Computed values

When a single Co adatom on Cu(100) under 3% of biaxial tension is calculated with r2SCAN+rVV10, the adatom–Cu bond length (shortest) at the lowest-barrier diffusion transition state is 2.30 Å, the saddle-point height over the outermost atom of the clean surface, lowest-energy hopping path is 1.74 Å, the atoms-in-molecules (AIM) charge at the saddle point of the minimum-barrier hop is 0.16 e and the magnitude of the Hirshfeld atomic spin population N↑ − N↓ of the adatom at the easiest hop's saddle point is 2.15 Bohr magnetons.